ScTi3V4W4B8C4 (Pmm2); r²SCAN; density 8.68 g/cm³; energy above the lowest-energy combination of other phases 30 meV per atom; energy of cohesion 6.94 eV atom⁻¹; density of states at the Fermi level 0.40 per eV per atom
cubic TiN(100) on a tetragonal K2HgO2(001) substrate; r²SCAN+rVV10; shortest interatomic distance across the interface 1.91 Å; interface dipole potential step ΔV 2.02 eV
cubic BeSe(110) on a hexagonal CdS(11-20) substrate; r²SCAN+rVV10; work of separation W_sep 0.232 J m⁻²; shortest interatomic distance across the interface 1.98 Å; interface dipole potential step ΔV 0.572 eV
Ti2MoB2 (P4/mbm); r²SCAN; density 6.19 g/cm³; energy above the lowest-energy combination of other phases 21 meV per atom; energy of cohesion 6.19 eV atom⁻¹; density of states at the Fermi level 0.47 per eV per atom
rock-salt LiF(100) on an orthorhombic SrHfO3(010) substrate; r²SCAN+rVV10; work of separation W_sep 1.29 J m⁻²; shortest interatomic distance across the interface 2.01 Å; interface dipole potential step ΔV -0.487 eV
Fm-3m Au(110) on P63mc AlN(11-20), fit 2; r²SCAN+rVV10; shortest interatomic distance across the interface 2.20 Å; interface dipole potential step ΔV 0.750 eV
film of V(110) on polar orthorhombic hafnia-structured ZrO2(110); r²SCAN+rVV10; film–substrate separation 1.21 Å
Pn-3m Cu2O(111) on Immm Na2PtO2(011); r²SCAN+rVV10; work of separation W_sep 1.12 J m⁻²; shortest interatomic distance across the interface 1.92 Å; interface dipole potential step ΔV 2.57 eV
TmNi2RuBe2 (Cmmm), (041) surface, no spin; r²SCAN; WF 4.1 eV
film of orthorhombic perovskite NaMgF3(010) on rhombohedral La4Ti3O12(10-14); r²SCAN+rVV10 with HSE06 band edges; valence-band offset (film minus the substrate) -3.16 eV; conduction-band offset (film minus the substrate) 1.96 eV
Fm-3m MgSe(100) on Ibam SiS2(010), fit 2; r²SCAN+rVV10 with HSE06 band edges; valence-band offset (film minus the substrate) 2.10 eV; conduction-band offset (film minus the substrate) 0.762 eV
junction between β-Al0.75In0.25GaO3 and β-(Al0.75Ga0.25)2O3 grown on β-Al1.25In0.25Ga0.5O3(−201); a dielectric-dependent hybrid + SOC (remark: this method failed a lab check: barrier for holes); valence-band offset (first layer minus the second layer) 0.463 eV